- Mo(NH2)Cl5* dissociation to Mo(NH)Cl5* and H* on the Mo/N termination of β-Mo2N(001): r2SCAN+rVV10//rev-vdW-DF2 (remark: the same calculation in rev-vdW-DF2 missed its lab check; may include the slab's own magnetism) activation barrier from the adsorbed reactant 1.57 eV
- the reaction CH3CCHC(CH3)O* → CH3CCH* + CH3CO* on Si-terminated CoSi2(111): optB88-vdW//rev-vdW-DF2 (remark: the same calculation in rev-vdW-DF2 missed its lab check) activation barrier from the adsorbed reactant 0.65 eV
- surface reaction PH3* → PH2* + H* on the Si-terminated MnP-type RhSi(011) surface (axes b < a < c): r2SCAN+rVV10//rev-vdW-DF2 (remark: the same calculation in rev-vdW-DF2 missed its lab check; the barrier may be too low, as DFT didn't follow the whole path) activation barrier from the adsorbed reactant 0.41 eV, energy of the transition state relative to the gas-phase reactant -0.83 eV
- the reaction Rh(CH3C(O)CHC(CH2)O)(cod)* → Rh(cod)* + CH3C(O)CHC(CH2)O* on Rh(111), cod: 1,5-cyclooctadiene: rev-vdW-DF2 (remark: this method missed its lab check) activation barrier from the adsorbed reactant 0.34 eV
- the reaction CCHC(CC)CHCHCC* → CCHCCHCHCC* + C2* on Ru(0001) precovered with 7.9 O per nm², 1.02 nm² cell: rev-vdW-DF2 (remark: this method missed its lab check on clean surfaces' barriers; the layer rearranges into a higher form than its reference, and a lower one may exist) activation barrier from the adsorbed reactant 1.55 eV, reverse activation barrier from the separately adsorbed products 0.80 eV, energy of the transition state less that on the clean surface, both relative to the gas 3.32 eV
- conversion of the ring species cyclo[CH2CH2CH2CH2CHCH]* to cyclo[CH2CH2CH2CHCHCH]* with release of H* onto Ir(211): r2SCAN+rVV10//rev-vdW-DF2 (remark: the same calculation in rev-vdW-DF2 missed its lab check) activation barrier from the adsorbed reactant 0.16 eV, energy of the transition state relative to the gas-phase reactant -2.32 eV
- the reaction Ru(PF3)4* → Ru(PF3)3* + PF3* on Ru/Si-terminated CsCl-type RuSi(110): RPBE//rev-vdW-DF2 (remark: the saddle has no imaginary mode on a rigid slab; the top lies below the separated reactants or products) activation barrier from the adsorbed reactant -0.01 eV
- reaction Ti(N(CH3)2)* → Ti* + N(CH3)2* on Si-terminated C54-TiSi2(111): RPBE//rev-vdW-DF2 (remark: the saddle has no imaginary mode on a rigid slab; the surface itself rearranges) activation barrier from the adsorbed reactant 1.44 eV
- the reaction TiNF* → TiF* + N* on N/Ti-terminated TiN(100): rev-vdW-DF2 (remark: this method missed its lab check) activation barrier from the adsorbed reactant 3.02 eV
- bond-breaking step that turns adsorbed CH3N(CH2)CH3 into adsorbed CH3N(CH)CH3 plus hydrogen adatom on Al/Co-terminated CoAl(110): rev-vdW-DF2 (remark: this method missed its lab check) activation barrier from the adsorbed reactant 0.23 eV
- the reaction SiF4* → SiF3* + F* on Si-terminated Mo3Si(110): rev-vdW-DF2 (remark: this method missed its lab check) activation barrier from the adsorbed reactant 0.65 eV, energy of the transition state relative to the gas-phase reactant 0.43 eV
- reaction ring-C6* → chain-C6* on Ni/Si-terminated NiSi(111), chain-C6: a chain of bare carbon atoms, ring-C6: a ring of bare carbon atoms: rev-vdW-DF2 (remark: this method missed its lab check; the surface itself rearranges) activation barrier from the adsorbed reactant 2.18 eV
- CH3CH2C(O)CHCHCHCHCH* → CH3CH2C(O)CHCHCCHCH* + H* on Mo(110): RPBE//rev-vdW-DF2 activation barrier from the adsorbed reactant 0.43 eV
- splitting of IrH(PF3)2* into IrH(PF3)* + PF3* on the mixed aluminum/iridium-terminated IrAl(110) surface: RPBE//rev-vdW-DF2 (remark: only an estimate, as no saddle converged) activation barrier from the adsorbed reactant 1.28 eV
- TiF2_ads → TiF_ads + F_ads on aluminum-terminated Al3Ti(110): RPBE//rev-vdW-DF2 activation barrier from the adsorbed reactant 0.76 eV
- dissociation of SiClI* into SiCl* and I* on Si-terminated hexagonal MoSi2(10-11): rev-vdW-DF2 (remark: this method missed its lab check; the surface itself rearranges; the saddle has no imaginary mode on a rigid slab; the barrier may be too low, as DFT didn't follow the whole path) activation barrier from the adsorbed reactant 0.34 eV